Computed values

## pyrochlore yttrium ruthenate, -2% (001) biaxial strain
MACE-MPA-0 (machine-learned potential) results
volume: 12 Å³ per atom

## Ba2TlPCl2 [P-6m2], +3% biaxial strain in the (0001) plane
MS2 results
computed smallest direct gap: 0.598 eV

## K2NbVS4 [P-6m2]
DFT-LDA results
remark: without LO-TO splitting
highest zone-center phonon frequency: 446 cm⁻¹

## silver zinc oxide (Ag₂ZnO₄) [#88]
rev-vdW-DF2 results
remark: doubtful: it includes the strain energy of another functional's geometry
formation energy: -0.5 eV per atom